Simulation summary

r²SCAN+rVV10 gives body-centered tetragonal In(001) on a C40 TaGe$_{2}$(10$\bar{1}$0) substrate an ideal work of separation of 1.83 J/m^2, a shortest interfacial contact distance of 2.84 Å and a work function difference (film minus the substrate) of 0.0783 eV.
r²SCAN+rVV10 gives tetragonal AlInP$_{2}$(100) [zincblende (110)] on a tetragonal CuGaSe$_{2}$(110) substrate an ideal work of separation of 1.67 J/m^2, a shortest interfacial contact distance of 2.21 Å and an interface dipole of 0.0748 eV.
r²SCAN+rVV10 predicts that trigonal CaMg$_{2}$Bi$_{2}$(0001) on a tetragonal BaMoO$_{4}$(001) substrate has an ideal work of separation of 0.835 J/m^2, a shortest interfacial contact distance of 1.99 Å and an interface dipole of 0.508 eV.
r²SCAN+rVV10 gives monoclinic AlWO$_{4}$(20$\bar{1}$) on a tetragonal ZnSiAs$_{2}$(101) substrate an ideal work of separation of 0.565 J/m^2, a shortest interfacial contact distance of 2.02 Å and an interface dipole of 0.797 eV.